DFT results

1. Ru at the Σ9 (221)[1-10] symmetric tilt grain boundary in bcc Mo, one solute atom per 0.89 nm²: DFT-r2SCAN (remark: only its sign was checked against measurements) change in ideal work of separation per segregant atom, Rice-Wang thermodynamic model, segregant at its most favourable site on either fracture surface (negative if embrittling) 0.57 eV, solute-induced change in work of separation, with the solute at its most stable site on either fracture surface 0.10 J m⁻²
2. mono-H-terminated Si(111), one H per top-layer Si, etch step I(g) → I (on the site's own Ge), with the surface's Ge-I parted (the first reaction of I• near the Ge-Si back bond of (*Si)GeI3), lateral cell area of 1.15 nm²: HSE06-D3(BJ)//r2SCAN+rVV10 with a ωB97M-V cluster correction (remark: not checked against measurements; without the halogen atom's spin-orbit coupling) adsorption energy before reaction (negative if bound) -0.42 eV, reaction energy ΔEr from the isolated reactants to the product -0.45 eV
3. gaseous Ti(NMe2)(OH)2, name: (dimethylamido)dihydroxotitanium: B2GP-PLYP-D3(BJ)//ωB97X-D3(BJ) (remark: not checked against measurements) ionisation energy (vertical) 6.47 eV, AIE 6.35 eV
4. bare Ru(0001), band of the Ru-O stretch of O bonded to Mo and Ru (one mode per cell) at the reacting site after the step MoO2Cl2 → MoOCl2* + O*, 1.0 nm² cell: DFT-PBEsol (remark: the product may have lower forms) mean bond length ⟨r⟩ of the stretching bonds 2.075 Å